Simulation summary

InAl4AsPSb3 (Cm); r²SCAN-L; mean atomic volume 26.9 Å³/atom
TiNbSi2As2 (P4mm); HSE; mean atomic volume 15.7 Å³/atom
Be2SiCN4 (I212121); r²SCAN; mean atomic volume 7.5 Å³/atom
Zn4Se3SF4 (P1); GGA-PBEsol; mean atomic volume 20.6 Å³/atom